Simulation summary

Q: What does DFT-r2SCAN give for CaRuRhAs2 (I-4m2, no. 119)?
A: The interband ε2 (0.5 eV) is 14, the interband ε2 (0.75 eV) is 20, the interband ε2 (1 eV) is 24, the interband ε2 (1.25 eV) is 19, the interband ε2 (1.5 eV) is 16 and the interband ε2 (2 eV) is 16.